DFT results

CdSe2Te2Zn3 in #160 | r2SCAN meta-GGA | hole conductivity effective mass (directional harmonic mean) 0.258 m0
Bi2Sc6Zn(10-10) slab in #189, film 20.2 angstroms in thickness | HSE06 hybrid DFT (remark: doubtful: it includes the strain energy of another functional's geometry) | γ_surf 1.1 J/m2
Pt2Si3 in #194 | LDA+SOC | DOS within ~0.4 eV of E_F 0.282 states/eV per atom
Mg4Ag5Zn in P4/mmm, (110) surface, 4.6 Å film | vdW-DF-cx | E_vac − E_F 3.5 eV